Relaxed structures from a DFT study of N on O's site near the interface of amorphous Al2O3 on amorphous InGaZnO4

They can include metastable forms and reference structures, such as a clean host or a free molecule. Learned potentials proposed many of the starting structures, and made any amorphous part.

A periodic cell (Al52Ga20In20NO157Zn20, charge +5), relaxed in r2SCAN:
270
Lattice="11 0 0 0 11 0 0 0 25.6374" pbc="T T T"
In 2.456 3.85 0.332
O 7.467 9.275 0.293
O 0.505 10.118 0.254
In 9.446 9.694 0.549
Zn 3.429 0.629 0.696
Zn 6.283 10.646 0.789
O 5.939 7.066 0.93
In 3.541 7.412 1.018
O 5.689 3.039 1.146
Ga 5.557 4.981 1.096
O 9.166 4.323 1.244
O 3.758 5.327 1.157
In 0.113 6.234 1.193
O 1.425 7.843 1.168
Zn 10.753 3.131 1.542
O 3.514 9.861 1.506
O 10.87 1.223 1.584
O 2.868 2.231 1.637
Zn 1.628 9.697 1.884
O 0.793 4.579 2.287
O 9.253 6.995 2.341
O 5.982 0.186 2.599
Ga 6.041 2.087 2.649
O 9.06 10.269 2.582
Zn 8.201 4.242 2.947
O 6.364 5.184 2.883
In 6.305 7.274 3.025
O 4.243 7.66 2.972
Ga 10.464 0.362 3.167
O 7.765 2.287 3.175
Ga 2.959 2.092 3.445
N 9.386 7.432 3.504
In 4.373 9.824 3.459
O 0.66 9.844 3.573
O 1.272 6.837 3.694
O 4.747 2.551 3.899
O 3.035 0.344 3.978
Ga 1.503 4.927 3.966
In 7.585 10.601 4.085
O 8.38 7.432 4.217
Ga 0.203 8.174 4.258
O 6.218 8.979 4.283
O 1.796 3.071 4.414
Zn 3.086 7.133 4.495
O 10.32 1.399 4.634
Zn 5.216 4.811 4.618
O 9.033 4.444 4.661
O 3.322 5.242 4.735
Zn 8.062 2.516 5.098
O 3.39 8.85 5.23
Zn 2.043 10.314 5.206
Zn 10.674 3.26 5.521
O 6.763 0.899 5.566
Ga 5.321 2.052 5.66
O 6.363 3.629 5.68
O 0.738 4.911 5.739
O 8.851 10.112 5.694
O 5.982 6.355 5.961
O 10.925 8.21 6.008
In 7.894 5.208 6.219
In 2.549 3.883 6.386
In 5.279 8.382 6.36
In 10.066 0.589 6.632
O 3.765 2.071 6.594
O 9.176 2.561 6.722
O 1.021 10.631 6.787
Zn 0.24 6.356 6.868
O 4.866 10.438 6.899
In 9.026 8.435 6.969
O 1.008 2.571 7.242
O 9.326 6.355 7.31
Zn 2.19 1.033 7.541
O 7.097 8.72 7.622
In 6.811 10.891 7.594
O 1.694 7.274 7.68
O 3.97 4.349 7.825
Ga 1.025 8.994 7.84
Zn 5.581 5.397 7.872
O 7.414 4.632 8.168
O 8.74 0.386 8.313
O 6.121 1.839 8.371
O 4.53 8.225 8.366
Ga 4.42 2.632 8.5
In 8.058 2.647 8.552
O 10.316 8.908 8.627
Ga 4.135 10.153 8.609
O 3.437 1.03 9.042
Zn 2.982 7.276 9.035
O 2.356 9.59 9.038
In 0.404 2.841 9.246
Zn 8.953 5.538 9.22
O 0.368 0.792 9.591
O 9.558 3.661 9.643
O 5.577 6.145 9.63
O 5.779 10.319 9.62
In 6.3 8.155 9.663
O 1.924 3.863 10.046
O 8.154 7.188 10.176
Ga 9.928 7.901 10.175
O 4.657 3.303 10.295
O 10.777 6.318 10.263
In 9.556 0.185 10.376
Zn 2.087 10.932 10.433
Zn 6.073 1.141 10.472
O 7.963 1.618 10.558
Ga 4.549 5.158 10.818
O 3.069 6.551 10.773
Ga 3.06 2.853 11.209
O 9.777 9.35 11.302
In 1.194 5.316 11.497
O 2.211 1.357 11.729
In 9.057 2.949 11.788
O 3.13 9.557 11.807
Zn 7.415 6.364 11.953
Ga 4.1 7.587 12.004
O 5.686 8.618 11.955
O 5.161 1.259 12.168
O 10.95 3.638 12.208
O 3.182 4.359 12.254
O 5.359 6.059 12.284
O 10.053 1.023 12.44
O 8.044 4.64 12.401
Zn 4.795 10.408 12.448
Ga 0.837 1.275 12.941
Ga 9.695 8.924 13.093
O 8.147 7.834 13.18
O 0.446 8.242 13.314
Ga 2.136 9.172 13.336
O 3.143 7.477 13.525
Ga 5.924 2.009 13.643
O 0.762 5.545 13.578
O 7.801 2.202 13.69
Zn 4.329 4.921 13.651
Ga 6.535 8.506 13.749
O 1.301 10.765 13.91
O 5.853 3.798 14.011
Al 0.022 4.009 14.022
Al 7.67 4.135 14.063
O 6.125 10.266 14.07
O 0.832 2.455 14.309
Al 0.619 6.962 14.539
O 9.432 10.005 14.542
In 9.247 1.106 14.807
O 9.375 3.884 14.792
O 7.366 5.633 15.061
O 3.01 9.331 15.113
O 5.266 1.509 15.347
O 5.677 7.695 15.268
O 4.05 5.786 15.395
O 10.134 7.26 15.435
Al 3.538 7.604 15.35
Al 1.801 10.492 15.633
O 1.874 6.841 15.729
Al 6.097 10.986 15.683
O 2.998 3.467 15.771
Al 5.754 5.818 15.901
O 0.585 4.295 15.99
Al 8.611 6.528 15.99
Al 9.785 8.993 15.967
Al 1.339 2.552 16.054
Al 2.329 5.108 16.068
O 7.753 0.364 16.222
O 2.166 1.026 16.301
Al 4.544 2.835 16.368
O 8.183 8.277 16.378
O 0.364 9.693 16.41
O 10.458 1.932 16.486
Al 9.785 3.665 16.637
O 5.682 4.183 16.787
O 5.489 9.817 16.85
Al 6.51 8.305 16.955
O 8.044 2.882 17.212
O 8.915 5.228 17.172
O 3.862 7.729 17.281
O 6.598 6.467 17.418
Al 7.253 4.398 17.594
Al 7.852 1.23 17.763
O 2.338 5.283 17.835
O 2.639 10.194 17.761
O 4.219 1.977 17.871
Al 4.115 9.363 17.85
O 1.478 2.617 18.042
Al 2.563 1.081 18.122
Al 0.893 9.604 18.125
Al 2.675 6.918 18.334
O 10.31 3.628 18.509
Al 10.83 1.848 18.625
O 1.274 7.932 18.596
O 6.444 0.622 18.68
O 6.758 8.571 18.747
O 10.149 9.142 18.688
O 9.249 0.904 18.793
Al 1.168 4.3 18.767
O 0.788 0.252 18.862
Al 7.211 6.851 19.145
O 7.439 4.746 19.333
Al 9.414 5.041 19.346
O 8.954 6.821 19.336
Al 5.019 1.569 19.405
Al 10.649 7.508 19.41
O 0.189 5.701 19.508
O 4.543 9.388 19.649
Al 9.423 10.386 19.688
Al 6.358 10.052 19.765
O 3.32 0.915 19.866
O 3.541 6.745 19.871
O 2.161 4.13 20.284
O 5.847 2.869 20.427
O 6.001 6.453 20.398
O 0.43 2 20.459
O 7.938 10.195 20.556
Al 0.9 0.269 20.739
Al 6.11 4.684 20.74
Al 4.844 7.807 20.715
O 5.535 0.371 20.921
O 2.017 9.819 20.902
Al 3.71 10.504 20.932
Al 3.006 5.506 21.008
O 9.565 4.721 21.105
O 10.974 7.667 21.135
O 10.358 10.49 21.14
Al 1.412 3.023 21.438
O 6.149 8.775 21.59
Al 6.462 1.713 21.679
Al 0.077 5.817 21.656
O 4.427 4.708 21.776
Al 1.625 8.201 21.784
O 1.834 6.362 21.968
O 3.618 8.207 22.013
Al 7.61 9.522 22.142
O 8.157 2.118 22.201
Al 8.665 3.855 22.274
O 7.082 4.712 22.302
O 2.772 2.395 22.418
O 0.629 4.101 22.516
O 0.923 0.517 22.609
O 3.821 10.865 22.791
Al 4.162 3.344 22.881
Al 10.62 10.213 22.866
O 9.081 9.049 23.043
O 5.565 2.241 23.126
O 7.071 10.972 23.174
Al 2.453 0.873 23.28
O 10.331 6.078 23.31
O 0.794 8.907 23.338
Al 4.169 8.024 23.638
Al 8.327 1.175 23.746
Al 6.633 5.703 23.684
Al 5.332 10.815 23.713
Al 9.454 7.463 23.809
O 9.268 3.828 23.952
O 5.274 6.717 24.003
Al 0.006 4.421 24.102
O 7.77 6.994 24.203
O 9.842 0.365 24.315
O 5.361 9.171 24.385
O 4.066 3.442 24.644
O 2.852 8.065 24.777
O 2.127 0.875 24.963
Al 5.652 2.528 25.022
O 7.523 2.004 25.096
O 6.612 4.57 25.091
Al 6.51 7.946 25.099
Al 1.105 8.505 25.051
O 0.398 2.853 25.239
O 1.067 5.312 25.241
O 5.167 0.741 25.264
Al 0.401 1.011 25.439
O 10.27 7.84 25.383
Ga 8.242 3.687 25.459

A periodic cell (Al52Ga20In20NO157Zn20, charge +3), relaxed in r2SCAN:
270
Lattice="11 0 0 0 11 0 0 0 25.6374" pbc="T T T"
O 7.487 9.313 0.258
O 0.32 10.036 0.306
In 2.435 3.909 0.389
Zn 3.375 0.598 0.714
Zn 6.451 10.77 0.807
O 6.002 7.072 0.944
In 9.418 9.214 0.987
O 5.704 3.078 1.139
Ga 5.594 5.06 1.096
In 3.471 7.442 1.112
O 9.181 4.298 1.243
O 3.778 5.362 1.166
In 10.912 6.187 1.197
O 1.336 7.779 1.178
O 10.883 1.22 1.628
O 2.852 2.234 1.629
Zn 10.801 3.115 1.552
O 3.405 9.837 1.563
Zn 1.519 9.65 1.887
O 9.255 7.301 2.143
O 0.817 4.604 2.268
O 5.934 0.23 2.587
Ga 6.029 2.126 2.644
O 8.947 10.386 2.672
O 6.414 5.207 2.852
Zn 8.239 4.237 2.967
In 6.492 7.361 3.046
O 4.361 7.672 2.997
Ga 10.423 0.384 3.204
O 7.739 2.273 3.224
Ga 2.904 2.104 3.447
In 4.35 9.858 3.478
N 9.5 7.035 3.551
O 0.551 9.808 3.563
O 1.334 6.911 3.76
O 4.702 2.589 3.855
O 2.978 0.371 4.026
Ga 1.471 5.019 3.959
Ga 10.975 8.079 4.2
In 7.522 10.674 4.168
O 8.272 7.202 4.27
O 1.781 3.145 4.412
O 6.162 9.089 4.371
Zn 5.209 4.894 4.46
Zn 3.117 7.192 4.492
O 10.341 1.378 4.704
O 9.119 4.273 4.677
O 3.343 5.286 4.729
Zn 1.882 10.212 5.093
Zn 8.145 2.549 5.166
O 3.372 8.9 5.252
Zn 10.795 3.227 5.507
O 6.384 3.766 5.538
Ga 5.357 2.219 5.592
O 6.741 1.008 5.658
O 0.75 4.991 5.752
O 8.78 10.205 5.789
In 7.935 5.443 5.926
O 5.917 6.455 5.95
O 10.933 8.325 6
In 2.607 4.056 6.387
In 5.207 8.44 6.418
O 3.845 2.24 6.581
In 10.079 0.578 6.749
O 9.303 2.535 6.826
Zn 0.233 6.465 6.813
O 1.063 10.705 6.779
In 8.995 8.501 6.949
O 4.785 10.465 7.02
O 1.135 2.697 7.199
Zn 2.331 1.117 7.276
O 9.303 6.44 7.257
O 1.729 7.348 7.63
In 6.729 10.95 7.633
Zn 5.627 5.435 7.685
O 7.061 8.763 7.68
Ga 1.028 9.052 7.792
O 3.977 4.463 7.924
O 7.428 4.611 7.855
O 8.632 0.379 8.372
O 6.093 1.923 8.48
Ga 4.387 2.711 8.529
In 8.066 2.706 8.525
O 4.479 8.225 8.504
O 10.325 8.974 8.605
Ga 4.081 10.14 8.738
O 3.378 1.12 8.968
Zn 8.603 5.635 9.03
In 0.331 3.082 9.082
Zn 2.826 7.278 9.126
O 2.268 9.674 9.106
O 0.147 1.02 9.401
O 5.931 6.11 9.506
O 9.494 3.893 9.622
In 6.346 8.194 9.676
O 5.727 10.363 9.728
Zn 1.853 0.283 10.088
O 1.861 3.936 10.064
O 8.317 7.194 10.191
Ga 10.077 7.936 10.169
In 9.494 0.219 10.373
O 4.598 3.375 10.374
O 0.326 6.69 10.356
Zn 6.071 1.245 10.474
O 7.969 1.738 10.551
Ga 4.783 5.227 10.614
O 3.295 6.444 10.738
Ga 2.957 2.964 11.252
O 9.803 9.391 11.303
O 2.171 1.362 11.629
In 1.237 5.353 11.624
In 9.108 3.012 11.745
O 3.338 9.357 11.847
Zn 7.539 6.397 11.97
Ga 4.193 7.548 12.02
O 5.865 8.508 11.951
O 5.197 1.228 12.182
O 10.977 3.627 12.246
O 5.429 5.962 12.221
O 10.065 1.017 12.392
O 8.085 4.655 12.442
Zn 4.928 10.349 12.351
O 2.888 4.233 12.548
Ga 0.852 1.244 12.901
Ga 9.769 8.966 13.094
O 8.261 7.817 13.236
Ga 2.22 9.102 13.299
O 0.49 8.256 13.398
O 3.187 7.336 13.519
Ga 5.932 1.999 13.648
Zn 4.326 4.899 13.562
O 0.574 5.576 13.641
O 7.804 2.188 13.684
Ga 6.63 8.471 13.779
O 1.413 10.739 13.832
O 5.856 3.792 14.029
Al 0.014 3.97 14.062
Al 7.685 4.101 14.074
O 6.186 10.222 14.065
O 0.728 2.345 14.342
Al 0.597 6.97 14.623
O 9.472 10.029 14.557
In 9.28 1.138 14.805
O 9.368 3.795 14.842
O 7.407 5.6 15.076
O 3.021 9.25 15.095
O 5.692 7.639 15.248
O 5.285 1.469 15.346
Al 3.564 7.529 15.335
O 4.071 5.716 15.396
O 10.149 7.268 15.565
Al 1.827 10.451 15.572
O 1.904 6.781 15.746
Al 6.131 10.95 15.672
O 2.999 3.398 15.779
Al 5.774 5.75 15.874
O 0.604 4.24 15.986
Al 8.606 6.524 16.045
Al 9.775 9.012 16.005
Al 1.34 2.496 16.066
Al 2.361 5.047 16.068
O 7.776 0.352 16.223
O 2.174 0.971 16.288
Al 4.552 2.785 16.369
O 8.15 8.288 16.352
O 0.394 9.682 16.378
O 10.47 1.893 16.55
Al 9.787 3.62 16.672
O 5.693 4.132 16.793
O 5.491 9.783 16.827
Al 6.485 8.261 16.946
O 8.926 5.192 17.201
O 8.049 2.85 17.253
O 3.896 7.684 17.285
O 6.623 6.424 17.399
Al 7.25 4.365 17.611
Al 7.853 1.19 17.779
O 2.362 5.232 17.84
O 2.666 10.154 17.759
O 4.228 1.926 17.872
Al 4.136 9.324 17.854
O 1.5 2.579 18.037
Al 2.57 1.033 18.117
Al 0.918 9.575 18.09
Al 2.68 6.88 18.321
O 10.326 3.593 18.514
Al 10.837 1.806 18.606
O 1.276 7.9 18.556
O 10.146 9.114 18.63
O 6.442 0.576 18.682
O 6.74 8.529 18.736
O 0.806 0.214 18.834
O 9.257 0.862 18.793
Al 1.176 4.258 18.77
Al 7.199 6.815 19.152
O 7.422 4.738 19.341
Al 9.421 5.021 19.324
O 8.948 6.805 19.327
Al 5.022 1.529 19.415
Al 10.657 7.478 19.381
O 0.187 5.679 19.461
O 4.537 9.36 19.653
Al 9.434 10.344 19.677
Al 6.354 10 19.79
O 3.307 0.888 19.873
O 3.509 6.725 19.882
O 2.135 4.101 20.305
O 0.437 1.962 20.429
O 5.834 2.846 20.43
O 5.973 6.429 20.394
O 7.948 10.177 20.544
Al 0.93 0.229 20.709
Al 4.821 7.784 20.73
Al 6.089 4.661 20.754
O 5.522 0.356 20.917
O 2.036 9.764 20.877
Al 3.711 10.483 20.948
Al 2.981 5.481 21.021
O 9.565 4.678 21.073
O 10.981 7.633 21.105
O 10.39 10.442 21.106
Al 1.39 2.97 21.454
O 6.154 8.778 21.533
Al 6.435 1.695 21.709
Al 0.058 5.782 21.662
O 4.406 4.686 21.779
Al 1.61 8.183 21.795
O 1.813 6.333 21.989
O 3.616 8.172 22.044
Al 7.601 9.525 22.139
O 8.127 2.121 22.193
Al 8.655 3.853 22.273
O 7.078 4.724 22.297
O 0.972 0.497 22.534
O 2.757 2.385 22.455
O 0.598 4.059 22.519
O 3.824 10.861 22.805
Al 4.133 3.348 22.915
Al 10.616 10.239 22.862
O 9.078 9.048 22.989
O 5.548 2.265 23.145
O 7.039 10.981 23.158
Al 2.44 0.849 23.314
O 10.253 6.035 23.257
O 0.786 8.906 23.332
Al 8.338 1.173 23.737
Al 6.622 5.708 23.688
Al 9.426 7.46 23.747
Al 4.128 7.973 23.688
Al 5.316 10.784 23.758
O 9.242 3.784 23.955
O 5.226 6.661 24.007
Al 10.984 4.342 24.12
O 9.896 0.448 24.166
O 7.732 7.031 24.161
O 5.344 9.131 24.372
O 4.027 3.433 24.674
O 2.812 8.053 24.822
O 2.035 0.725 24.981
Al 5.619 2.524 25.043
O 7.507 1.966 25.109
O 6.63 4.577 25.085
Al 6.518 7.973 25.128
Al 1.033 8.461 25.063
O 0.377 2.797 25.241
O 5.147 0.728 25.291
O 0.986 5.286 25.255
O 10.264 7.744 25.294
Al 0.294 0.926 25.456
Ga 8.226 3.656 25.477

A periodic cell (Al52Ga20In20NO157Zn20, charge +5), relaxed in HSE06:
270
Lattice="11 0 0 0 11 0 0 0 25.6374" pbc="T T T"
O 0.496 10.115 0.248
In 2.479 3.846 0.307
O 7.485 9.289 0.266
In 9.454 9.684 0.546
Zn 3.43 0.639 0.676
Zn 6.288 10.643 0.774
O 5.935 7.106 0.903
In 3.567 7.419 0.974
O 5.706 3.038 1.133
Ga 5.563 4.977 1.081
O 3.772 5.339 1.104
O 1.455 7.842 1.14
O 9.15 4.287 1.245
In 0.166 6.239 1.185
Zn 10.762 3.138 1.518
O 3.511 9.882 1.505
O 10.883 1.222 1.581
O 2.875 2.247 1.624
Zn 1.629 9.692 1.876
O 0.788 4.59 2.292
O 9.297 6.984 2.302
O 5.989 0.181 2.587
Ga 6.044 2.079 2.639
O 9.05 10.283 2.569
Zn 8.193 4.236 2.95
O 6.354 5.211 2.861
O 4.234 7.673 2.931
In 6.286 7.292 2.982
Ga 10.458 0.363 3.156
O 7.752 2.29 3.185
Ga 2.96 2.084 3.431
In 4.368 9.829 3.444
N 9.389 7.423 3.452
O 0.648 9.833 3.558
O 1.26 6.839 3.687
O 4.747 2.528 3.883
O 3.026 0.336 3.965
Ga 1.503 4.925 3.97
O 8.374 7.441 4.129
In 7.576 10.588 4.083
Ga 0.188 8.172 4.248
O 6.206 8.976 4.25
O 1.812 3.072 4.406
Zn 3.083 7.137 4.447
O 10.326 1.381 4.635
Zn 5.221 4.828 4.62
O 9.002 4.437 4.683
O 3.32 5.244 4.728
Zn 8.046 2.524 5.109
O 3.412 8.844 5.21
Zn 2.047 10.297 5.204
Zn 10.672 3.25 5.545
O 6.762 0.892 5.563
Ga 5.316 2.043 5.641
O 6.343 3.626 5.678
O 0.748 4.901 5.738
O 8.833 10.092 5.687
O 5.989 6.359 5.966
O 10.896 8.198 5.989
In 7.881 5.217 6.226
In 2.562 3.858 6.368
In 5.284 8.383 6.354
In 10.04 0.56 6.61
O 3.774 2.05 6.589
O 9.181 2.53 6.729
O 1.008 10.622 6.784
Zn 0.241 6.361 6.851
O 4.888 10.425 6.903
In 9.026 8.43 6.978
O 1.028 2.59 7.254
O 9.315 6.356 7.304
Zn 2.168 1.029 7.562
O 7.099 8.717 7.611
In 6.816 10.886 7.601
O 1.661 7.297 7.703
O 3.97 4.315 7.809
Zn 5.575 5.37 7.877
Ga 1.015 9.012 7.872
O 7.418 4.612 8.158
O 8.743 0.371 8.309
O 4.529 8.222 8.348
O 6.134 1.825 8.413
Ga 4.426 2.613 8.507
In 8.068 2.636 8.555
O 10.302 8.905 8.633
Ga 4.147 10.148 8.603
O 3.447 1.016 9.035
Zn 2.975 7.297 9.038
O 2.366 9.604 9.04
In 0.396 2.846 9.236
Zn 8.953 5.535 9.217
O 0.383 0.806 9.592
O 9.559 3.655 9.638
O 5.56 6.147 9.622
In 6.292 8.139 9.639
O 5.789 10.288 9.617
O 1.871 3.89 10.068
O 8.135 7.189 10.177
Ga 9.9 7.91 10.185
O 4.606 3.321 10.294
O 10.755 6.336 10.295
In 9.588 0.194 10.385
Zn 6.117 1.099 10.484
Zn 2.119 10.942 10.457
O 8.002 1.612 10.559
Ga 4.526 5.171 10.813
O 3.069 6.572 10.779
Ga 3.016 2.894 11.212
O 9.758 9.357 11.311
In 1.157 5.328 11.517
O 2.213 1.383 11.746
In 9.062 2.944 11.807
O 3.114 9.578 11.838
Zn 7.412 6.356 11.972
Ga 4.098 7.576 12.027
O 5.668 8.611 11.991
O 5.226 1.236 12.182
O 10.925 3.662 12.235
O 3.159 4.387 12.26
O 5.351 6.05 12.279
O 10.078 1.029 12.431
O 8.037 4.625 12.415
Zn 4.79 10.405 12.482
Ga 0.847 1.276 12.966
Ga 9.685 8.929 13.104
O 8.139 7.843 13.19
O 0.435 8.254 13.346
Ga 2.129 9.175 13.361
O 3.135 7.487 13.541
O 0.747 5.558 13.591
Ga 5.949 1.998 13.663
O 7.825 2.197 13.72
Zn 4.342 4.902 13.65
Ga 6.529 8.507 13.767
O 1.307 10.771 13.939
O 5.866 3.785 14.025
Al 0.017 4.018 14.04
Al 7.679 4.133 14.08
O 6.127 10.262 14.104
O 0.84 2.471 14.317
Al 0.612 6.965 14.56
O 9.43 10.01 14.558
In 9.238 1.097 14.846
O 9.377 3.905 14.815
O 7.366 5.627 15.08
O 3 9.323 15.134
O 5.681 7.688 15.285
O 5.274 1.508 15.364
O 4.05 5.781 15.396
Al 3.529 7.596 15.361
O 10.125 7.258 15.455
O 1.872 6.831 15.743
Al 1.799 10.487 15.661
Al 6.097 10.985 15.709
O 3.002 3.464 15.79
Al 5.751 5.814 15.911
O 0.589 4.295 16.005
Al 8.602 6.526 16.014
Al 9.781 8.987 15.974
Al 1.338 2.555 16.062
Al 2.331 5.102 16.08
O 7.748 0.37 16.246
O 2.158 1.029 16.315
Al 4.546 2.831 16.384
O 8.181 8.276 16.395
O 0.355 9.688 16.424
O 10.449 1.936 16.481
Al 9.785 3.666 16.648
O 5.681 4.181 16.799
O 5.489 9.81 16.865
Al 6.504 8.295 16.966
O 8.045 2.887 17.231
O 8.918 5.227 17.193
O 3.857 7.724 17.287
O 6.606 6.456 17.424
Al 7.253 4.404 17.6
Al 7.849 1.237 17.782
O 2.334 5.282 17.845
Al 4.107 9.36 17.848
O 2.631 10.191 17.757
O 4.218 1.969 17.884
O 1.474 2.615 18.049
Al 2.56 1.08 18.13
Al 0.888 9.599 18.136
Al 2.669 6.917 18.337
O 10.315 3.629 18.516
Al 10.835 1.85 18.635
O 1.272 7.931 18.61
O 6.446 0.618 18.694
O 10.152 9.139 18.701
O 9.256 0.909 18.794
Al 1.162 4.3 18.769
O 6.741 8.55 18.758
O 0.785 0.249 18.868
Al 7.21 6.837 19.155
O 7.434 4.75 19.34
Al 9.414 5.045 19.345
O 8.953 6.821 19.342
Al 5.018 1.553 19.415
Al 10.646 7.505 19.419
O 0.186 5.701 19.512
O 4.533 9.387 19.642
Al 9.432 10.393 19.686
Al 6.354 10.034 19.779
O 3.318 0.902 19.87
O 3.546 6.739 19.866
O 2.156 4.133 20.285
O 5.849 2.86 20.433
O 6.001 6.445 20.41
O 0.435 1.997 20.461
O 7.945 10.203 20.544
Al 0.901 0.268 20.74
Al 6.108 4.677 20.746
Al 4.849 7.806 20.695
O 5.531 0.364 20.924
O 2.009 9.814 20.902
Al 3.703 10.487 20.931
Al 3.008 5.504 21.003
O 9.562 4.728 21.105
O 10.972 7.66 21.142
O 10.356 10.495 21.141
Al 1.413 3.025 21.435
O 6.16 8.792 21.548
Al 6.477 1.698 21.67
Al 0.081 5.814 21.655
O 4.425 4.694 21.769
Al 1.622 8.2 21.777
O 1.841 6.367 21.959
O 3.628 8.22 21.992
Al 7.619 9.53 22.127
O 8.161 2.131 22.192
Al 8.664 3.866 22.273
O 7.076 4.712 22.31
O 2.766 2.395 22.419
O 0.629 4.105 22.508
O 0.922 0.515 22.603
O 3.814 10.864 22.785
Al 4.171 3.324 22.864
Al 10.621 10.215 22.863
O 9.084 9.053 23.034
O 5.558 2.201 23.117
O 7.085 10.989 23.145
Al 2.448 0.869 23.272
O 10.339 6.075 23.311
O 0.792 8.906 23.331
Al 4.187 8.064 23.615
Al 8.337 1.189 23.73
Al 6.639 5.721 23.679
Al 5.341 10.857 23.681
Al 9.472 7.469 23.8
O 9.271 3.828 23.947
O 5.291 6.754 23.98
Al 0.008 4.416 24.095
O 7.782 7.006 24.185
O 9.842 0.373 24.306
O 5.388 9.203 24.346
O 4.083 3.432 24.626
O 2.872 8.096 24.756
O 2.118 0.867 24.952
Al 5.658 2.516 25.014
Al 1.115 8.519 25.039
O 7.52 2.016 25.07
O 6.62 4.598 25.092
Al 6.523 7.968 25.069
O 0.403 2.847 25.227
O 1.076 5.288 25.239
O 5.172 0.742 25.256
Al 0.397 1.011 25.432
Ga 8.237 3.695 25.447
O 10.286 7.843 25.376
